Calculated properties

tetragonal P4mm BaTiO3(001) ferroelectric capacitor with Pt(001) electrodes under short-circuit boundary conditions, 25 cation planes, BaO-terminated, fcc Pt strained to the film, abrupt single-domain model, planes counted from the interface the polarization points away from | r²SCAN+rVV10 (remark: not checked against measurements) | average atoms-in-molecules (AIM) charge per cation in cation layer 19 1.56 e | average atoms-in-molecules (AIM) charge per cation in cation layer 20 2.28 e | average atoms-in-molecules (AIM) charge per cation in cation layer 21 1.56 e | average atoms-in-molecules (AIM) charge per cation in cation layer 22 2.28 e | average atoms-in-molecules (AIM) charge per cation in cation layer 23 1.57 e | average atoms-in-molecules (AIM) charge per cation in cation layer 24 2.27 e